At the revTPSS level, cubic NbPt2 (Fd-3m) (lattice parameters set to NbNi2 values) shows a mean density of states in a window of roughly ±0.2 eV centred on EF of 0.772 states/eV per atom.
According to DFT (LDA), cubic SrBaHfVO6 (F-43m) has a mean density of states in a window of roughly ±0.2 eV centred on EF of 0.358 states/eV per atom, a degree of spin polarisation around EF of 82.90 % and a maximum local spin moment of 0.713 μ_B.
At the N12 level, monoclinic Pd7Ni3 (C2/m) shows a mean density of states in a window of roughly ±0.2 eV centred on EF of 1.658 states/eV per atom, a degree of spin polarisation around EF of -60.22 % and a maximum local spin moment of 0.774 μ_B.
According to DFT-PBEsol, MoCr4Mg (F-43m) has a mean density of states in a window of roughly ±0.2 eV centred on EF of 0.458 states/eV per atom, an arithmetic mean of the Voigt and Reuss shear moduli of 97.45 GPa, an isotropic Young's modulus in the Voigt–Reuss–Hill (VRH) scheme of 254.1 GPa, a single-crystal elastic constant C11 of 329.4 GPa, a single-crystal elastic constant C12 of 158.7 GPa and a single-crystal elastic constant C44 of 106.5 GPa.
According to DFT (LDA), Fe4Co4N (I4/mmm) (+3.6% shear strain between [110] and [001]) has a mean density of states in a window of roughly ±0.2 eV centred on EF of 1.027 states/eV per atom, a degree of spin polarisation around EF of -50.74 % and a maximum local spin moment of 2.190 μ_B.
At the SCAN level, cubic IrAl2 (Fm-3m) (uniaxial strain ∥ [111]: -2%) shows a mean density of states in a window of roughly ±0.2 eV centred on EF of 0.392 states/eV per atom, a Fermi-surface average of vF of 8.912 10⁵ m/s, a strain-induced change in total energy of 3.561 meV per atom and an applied uniaxial stress (σ > 0 for tension) of -3.421 GPa.
According to PBEsol+U, tetragonal LuMn2Sn2 (I4/mmm) (remark: not the ground state) has a mean density of states in a window of roughly ±0.2 eV centred on EF of 1.030 states/eV per atom and a maximum local spin moment of 3.043 μ_B.
At the DFT-HSE06 level, MnP-type ZrTe (Pnma) (under 3 GPa) shows a mean density of states in a window of roughly ±0.2 eV centred on EF of 0.312 states/eV per atom.
At the DFT-HSE06 level, monoclinic TiSnS2Se2 (C2/m) shows a mean density of states in a window of roughly ±0.2 eV centred on EF of 0.108 states/eV per atom.
According to TM, trigonal VRu2TiN4 (P3m1) (remark: doubtful: the average over energy may be far from the value at the Fermi level itself, and can even change the other way) has a mean density of states in a window of roughly ±0.2 eV centred on EF of 0.416 states/eV per atom.
At the vdW-DF3-opt1 level, In4AgAl3 (P4/mmm) shows a mean density of states in a window of roughly ±0.2 eV centred on EF of 0.414 states/eV per atom.
According to AM05, LiHf3O6 (Cm) (on the lattice of LiTi3O6) has a mean density of states in a window of roughly ±0.2 eV centred on EF of 0.192 states/eV per atom.